Computed values

DFT-PBEsol run on MgCdTe2 in P-4m2 finished: hole effective mass m_h* harmonically averaged over directions = 0.282 m_e, G_H = 12.82 GPa, E_Hill = 34.65 GPa, elastic stiffness constant C11 = 60.24 GPa, elastic stiffness constant C12 = 23.66 GPa